Compound; Space group; Case; Method; Work function [eV]
Ta2Mo (110); I4/mmm; -; r2SCAN+rVV10; 4.82
Pd4AlSi (210); Pnma; -; r2SCAN meta-GGA; 4.75
YPd2Cu2Ag (110); Imm2; -; r2SCAN meta-GGA; 4.41
Nb2Te2S (10-1); P2_1/m; -; r2SCAN+rVV10; 4.56
Fe5Sn (001); C2/m; -; r2SCAN meta-GGA; 4.45
CuTeSe (210); P2_13; -; RPBE; 4.82
La2RhAu (11-2); P2_1/m; -; r2SCAN meta-GGA; 2.96
VCr (210); Pm-3m; -; r2SCAN meta-GGA; 3.85
FeB-type lanthanum monosilicide (211); -; -; r2SCAN meta-GGA; 2.85
Cr5Si (131); Cmmm; spin-paired calculation; r2SCAN meta-GGA; 4.99
LaCu3O4 (211); Pm-3n; -; r2SCAN meta-GGA; 4.62
LiPd2Sn; Fm-3m; (331) surface; r2SCAN meta-GGA; 3.95
Zr4SiAs; P4/mcc; (111) surface; r2SCAN meta-GGA; 3.69
MnFeGe (0001); P-3m1; -; r2SCAN meta-GGA; 3.68
Zr2Ga3; Fdd2; (100) surface; r2SCAN meta-GGA; 3.87
Mg4NiRh3 (11-23); R-3m; spin-paired calculation; r2SCAN meta-GGA; 3.92
LaTa2O6; C2/m; (10-1) surface; r2SCAN meta-GGA; 2.07
La3ScO (111); Pm-3m; -; r2SCAN+rVV10; 3.36
La3Ni4Al7; C2/m; (112) surface, no spin; r2SCAN+rVV10; 3.61
ScMn6Sn6 (10-11); P6/mmm; -; RPBE; 4.18
Y6GaSe3S2; C2/m; (131) surface; r2SCAN+rVV10; 2.84
Ca3Ag3Zn8 (012); Immm; -; r2SCAN+rVV10; 3.57
Y6Bi5Te (131); C2/m; -; r2SCAN+rVV10; 3.61
ScNiGa2 (010); Cmcm; spin-paired calculation; r2SCAN meta-GGA; 3.45